Calculated properties

Mg3ZnSe3Te in Pm, on the lattice of Cd3ZnSe3Te / GW (G0W0@HSE06) / calculated minimum direct energy gap 3.306 eV
In2Ga3AlN6 in P3m1, #156 / GFN1-xTB (tight binding) / elastic constant C44 32.73 GPa / ν (Hill average) 0.304 / estimated Vickers hardness (empirical correlation) 6.143 GPa / longitudinal sound velocity v_l (polycrystalline) 5.188 km s⁻¹ / transverse elastic wave velocity in the polycrystal 2.752 km s⁻¹ / Debye temperature from elastic wave velocities 378.4 K
FrLuTe2 in P63/mmc, #194 / DFT-r2SCAN / E_f -1.54 eV/atom
Na2SrS2 in P-3m1, #164 / DFT-PBEsol / mean long-wavelength refractive index 2.018 / refractive index difference n_e − n_o -0.034
Li5Pd in P-62m, #189 / DFT-PBEsol / frequency of the lowest Γ-point optical mode (negative values denote imaginary frequencies) 120.4 cm-1
Ta2Mo in P-3m1, #164 / DFT-PBEsol / bulk elastic modulus 230 GPa
Ga3B3As4Sb2 in P3m1, #156 / DFT-HSE06 (remark: doubtful: it includes the strain energy of another functional's geometry) / E_f 0.08 eV/atom
GaAlBAs3 in P3m1, #156, -1.5% biaxial strain in the (0001) plane / DFT-PBEsol / average volume per atom 19.2 Å³ per atom
LaGe in Pnma, #62 / DFT (LDA) / density of states N(E) averaged over approximately E_F ± 0.2 eV 0.861 states/eV per atom
ordered Al0.5Ga1.5NP in P3m1, #156 / DFT-r2SCAN (remark: doubtful: differences from other cells or methods may come from unequal k-meshes, smearings or other settings) / frequency of the lowest Γ-point optical mode (negative values denote imaginary frequencies) 77.60 cm-1
ordered MoS0.5SeTe0.5 in P3m1, #156, on the lattice of Sn2SSe2Te / LDA (VWN) / density of states N(E) averaged over approximately E_F ± 0.2 eV 0.784 states/eV per atom / spin polarization near the Fermi level 27.82 % / largest atomic spin magnetic moment 1.492 Bohr magnetons
TiAl6 in C2/m, #12 / BEEF-vdW / density of states N(E) averaged over approximately E_F ± 0.2 eV 0.688 states/eV per atom